1. beta-PbO2 [P42/mnm], +1.5% uniaxial strain along [100]: DFT-LDA (remark: doubtful: the cells may differ in a second way, such as a distortion that only some of them made, so their differences needn't come from the stated change) minimum optical phonon frequency ω$_{min}$ at the Γ point (imaginary modes negative) 88.80 1/cm
2. SrPdGa$_{3}$ [I4mm]: DFT (PBEsol) minimum optical phonon frequency ω$_{min}$ at the Γ point (imaginary modes negative) 75.54 1/cm, phonon-induced electrical resistivity parallel to the basal plane at 300 K 15.38 μΩ cm, ρ$_{c}$ (phonon-limited, 300 K) 19.98 μΩ cm, electron-phonon coupling strength λ 0.482, electronic mean free path ℓ at 300 K 7.676 nm
3. Nb3W2Mo [P2/m]: r2SCAN meta-GGA minimum optical phonon frequency ω$_{min}$ at the Γ point (imaginary modes negative) 105.1 1/cm
4. monoclinic HfMo$_{2}$O$_{8}$ [C2/c], -1% biaxial strain in the (001) plane: DFT (PBEsol) minimum optical phonon frequency ω$_{min}$ at the Γ point (imaginary modes negative) 61.54 1/cm, average electronic part of the relative permittivity 4.900, mean long-wavelength refractive index 2.214
5. Sc$_{6}$O [P$\bar{3}$1m], at 1.5 GPa: DFT (PBEsol) minimum optical phonon frequency ω$_{min}$ at the Γ point (imaginary modes negative) 155.1 1/cm
6. Ti$_{5}$Te [Cmmm], at 4 GPa: HSE06 hybrid DFT minimum optical phonon frequency ω$_{min}$ at the Γ point (imaginary modes negative) 142.7 1/cm
7. SrGa$_{2}$O$_{4}$ [P2$_{1}$/m]: SevenNet-0 (machine-learned potential) minimum optical phonon frequency ω$_{min}$ at the Γ point (imaginary modes negative) 86.70 1/cm
8. CdZn$_{4}$Se$_{4}$Te [Imm2], at 1 GPa: MACE-MPA-0+D3(BJ) (machine-learned potential) minimum optical phonon frequency ω$_{min}$ at the Γ point (imaginary modes negative) 21.14 1/cm
9. MgCdSc$_{8}$Zr$_{2}$ [I4/mmm], +1.6% biaxial strain in the (110) plane, other dimensions held: PET-OMat-S (machine-learned potential) minimum optical phonon frequency ω$_{min}$ at the Γ point (imaginary modes negative) 63.32 1/cm
10. Ni3In2Ge [P6/mmm]: PET-MAD-S 1.6 (machine-learned potential) minimum optical phonon frequency ω$_{min}$ at the Γ point (imaginary modes negative) 65.85 1/cm
11. NaPbIrH$_{6}$ [P3m1]: DFT (PBEsol) minimum optical phonon frequency ω$_{min}$ at the Γ point (imaginary modes negative) 62.32 1/cm, average electronic part of the relative permittivity 6.447, mean long-wavelength refractive index 2.539, extraordinary minus ordinary refractive index -0.311
12. KCuCl$_{2}$ [I$\bar{4}$2d], +1.5% biaxial strain in the (001) plane: r2SCAN meta-GGA minimum optical phonon frequency ω$_{min}$ at the Γ point (imaginary modes negative) 46.48 1/cm, average electronic part of the relative permittivity 3.133, mean long-wavelength refractive index 1.770
13. Li4CuNBrCl [Imm2], -1% biaxial strain in the (010) plane: r2SCAN meta-GGA minimum optical phonon frequency ω$_{min}$ at the Γ point (imaginary modes negative) 88.46 1/cm, average electronic part of the relative permittivity 4.153, mean long-wavelength refractive index 2.038
14. Zr$_{3}$S$_{2}$SeTe$_{3}$ [Cm], at 6 GPa: rVV10 minimum optical phonon frequency ω$_{min}$ at the Γ point (imaginary modes negative) 41.71 1/cm
15. L12 Mn3Ge [Pm-3m]: HSE12s (remark: doubtful) minimum optical phonon frequency ω$_{min}$ at the Γ point (imaginary modes negative) 143.7 1/cm
16. SrMgTi$_{2}$N$_{4}$ [P4mm]: PET-OMat-S (machine-learned potential) minimum optical phonon frequency ω$_{min}$ at the Γ point (imaginary modes negative) -194.1 1/cm
17. Na$_{2}$AsInTe$_{4}$ [P2/m]: r2SCAN meta-GGA minimum optical phonon frequency ω$_{min}$ at the Γ point (imaginary modes negative) 18.36 1/cm
18. RbLiWO$_{4}$ [I$\bar{4}$], -3.6% uniaxial strain along [001]: r2SCAN meta-GGA minimum optical phonon frequency ω$_{min}$ at the Γ point (imaginary modes negative) 80.28 1/cm
19. RuCoGa2 [P4/mmm]: HSE06 hybrid DFT minimum optical phonon frequency ω$_{min}$ at the Γ point (imaginary modes negative) 138.8 1/cm
20. Tl3VO4 [Imm2], +1.5% uniaxial strain along [100], other dimensions held: DFT (PBEsol) minimum optical phonon frequency ω$_{min}$ at the Γ point (imaginary modes negative) 20.54 1/cm, average electronic part of the relative permittivity 5.728, mean long-wavelength refractive index 2.393
21. Ni3Si [Fm-3m]: DFT (PBEsol) minimum optical phonon frequency ω$_{min}$ at the Γ point (imaginary modes negative) 195.6 1/cm
22. ordered Ge$_{0.3}$Si$_{0.7}$ [Imm2]: r2SCAN meta-GGA minimum optical phonon frequency ω$_{min}$ at the Γ point (imaginary modes negative) 84.75 1/cm
23. ordered AlP$_{0.6}$As$_{0.4}$ [Imm2], at 4 GPa: DFT (PBEsol) minimum optical phonon frequency ω$_{min}$ at the Γ point (imaginary modes negative) 74.73 1/cm, orientation-averaged phonon thermal conductivity at 300 K 34.03 W/m·K, isotopically pure lattice thermal conductivity κ$_{pure}$ at 300 K, averaged over x, y and z 34.03 W/m·K
24. WMoSe$_{3}$Te [P3m1]: rVV10 minimum optical phonon frequency ω$_{min}$ at the Γ point (imaginary modes negative) 21.89 1/cm